Calculated properties

When the point defect V_Si[0] in MnSiO₄ (Cmmm) (36-atom cell) is calculated with GGA-PBE, the net spin moment of the cell is 0.000 μB and the largest spin moment on one atom is 2.117 μB.
We ran GGA-PBEsol on WMoS3Se (P3m1) and found that its calculated widest gap near the Fermi level is 0.606 eV and its calculated gap between filled and empty levels is 0.606 eV.
We ran PBE+D3(BJ) on a 2D sheet of VNbAs₂Br₂ (Cm) (1 layer) (remark: doubtful) and found that its work function is 4.04 eV.
We ran r²SCAN+D3(BJ) on Hf₂ZrSTe₃Se₂ (Cm) and found that its volume is 27.9 Å³ per atom.
We ran GGA-PBEsol on a thin (112̄0)-oriented layer of Ca₂N (about 9 Å thick, with Mg for the outermost Ca) and found that its work function is 3.26 eV.
When In₃GaSb₂N₂ (Pm) is calculated with GGA-PBEsol, the formation energy is 0.09 eV per atom.
When BaHgO₂ (R3̄m) is calculated with PBE0@PBE, the calculated band gap is 4.57 eV.
We ran GGA-PBE on the (110) surface of Li2RhGa (F-43m) (8.4 Å film) and found that its density of states within about 0.2 eV of the Fermi level is 0.437 states/eV per atom.
We ran HSE06@PBE on the (100) facet of α-LiSiNO (13.1 Å film) and found that its calculated band gap is 5.07 eV.
We ran HSE06 hybrid DFT on the (11-20) surface of Y3In2N5 (R-3m) (5.2 Å film) and found that its ionization potential is 3.80 eV.
When the point defect V_Cd[0] (site 4 of 4) in Cd₄Hg₂SSe₅ (P3m1) (36-atom cell, from the pure elements) is calculated with DFT-LDA (remark: doubtful: it includes the strain energy of another functional's geometry), the formation energy is 3.55 eV.
In experiments on AlN (P63mc), the formation enthalpy is -80 kcal/mol (291 K). We ran PBE+D3 on w-AlN (remark: doubtful: it includes the strain energy of another functional's geometry) and found that its formation energy is -1.61 eV per atom.
When the point defect In_Si in Sn₃GeSi₂N₈ (C2) (1 in 4) is calculated with GGA-PBE, the lattice constant a is 10.10 Å, the lattice constant b is 7.192 Å, the lattice constant c is 7.104 Å, the mean distance from the doped site to its 4 nearest neighbours is 2.116 Å and the change in volume per atom is 4.958 %.
When NiAl₄ (I4/m) is calculated with EAM (force field), the volume is 14.2 Å³ per atom.
When the point defect Ge_Ga (next to 1 Ga and 3 S) in ordered GaSe₀.₅S₀.₅ (P6̄m2) (1 in 16) is calculated with PBE+D3(BJ), the substitution energy is 1.65 eV.
When the point defect Si_Ga in ordered In₀.₅Ga₀.₅Se (P3̄m1) (under -1.2% of biaxial strain in the (0001) plane, 1 in 8) is calculated with SevenNet-l3i5 (machine-learned potential) (remark: doubtful: it includes the strain energy of another functional's geometry), the substitution energy is 0.91 eV.
When the point defect Mn_Cu in stannite Cu₂ZnGeSe₄ (1 in 8) is calculated with GGA-PBE (remark: doubtful), the substitution energy is 0.19 eV.
We ran PET-OMat-S (machine-learned potential) on the (112̄0) facet of HfWN₂ (P6̄m2) (5.8 Å film) and found that its surface energy is 1.93 J/m².
When the (100) facet of SrCaTi₂O₆ (I4̄2m) (5.4 Å film) is calculated with GGA-PBEsol, the ionization potential is 5.68 eV.
We ran GGA-PBEsol on the (112̄0) facet of ZnSiN₂ (R3m) (6.1 Å film) and found that its surface energy is 1.27 J/m².
We ran HSE06@PBE on a thin (100)-oriented layer of BaHCl (about 9 Å thick, with Pb for the outermost Ba) and found that its calculated band gap is 2.91 eV.
When GeBiSbTe₄ (P2/m) is calculated with rev-vdW-DF2, the mean spacing of the layers is 13.76 Å.
We ran HSE06@PBE on MgP2SnS6 (C2) and found that its calculated smallest direct gap is 2.935 eV.
When the point defect Ga_Ge in GeBiSb₃Te₇ (P3m1) (1 in 4) is calculated with rVV10, the calculated gap between filled and empty levels is 0.000 eV.
When HfTiRuN3 (P3m1) is calculated with GGA-PBEsol, the lattice constant a is 3.174 Å and the lattice constant c is 6.902 Å.
We ran GGA-PBE on the point defect W_Ta (site 4 of 4) in Ta₃S₂ (Aem2) (1 in 24) and found that its lattice constant a is 7.521 Å, its lattice constant b is 17.35 Å, its lattice constant c is 5.632 Å, its mean distance from the doped site to its 3 nearest neighbours is 2.433 Å and its change in volume per atom is -0.570 %.
When a sheet of Sn2BiNbO6 (R3) (2 layers) is calculated with DFT-LDA (remark: doubtful), the ionization potential is 5.13 eV.
Measurements on Zr (α (hcp), P63/mmc) find a mean surface energy of 1.9 J/m². When the (0001) facet of omega-Zr (14.5 Å film) is calculated with PET-MAD-S 1.6 (machine-learned potential), the surface energy is 2.29 J/m².
We ran HSE06@PBE on PbLa2O4 (Cmcm) and found that its calculated band gap is 3.81 eV.
When a 2D sheet of TaMoS₄ (C2/m) (2 layers) is calculated with rev-vdW-DF2, the cleavage energy is 0.43 J/m².
We ran GGA-PBE on the (010) facet of HfTiMo₂C₄ (C2/m) (7.8 Å film) and found that its mean distance to the nearest neighbour is 2.081 Å, its distance between the film's outermost nuclei is 6.275 Å and its shortest distance between two atoms is 1.990 Å.
When a 2D sheet of BN (P6̄m2) (1 layer) is calculated with r²SCAN+rVV10, the cleavage energy is 0.36 J/m².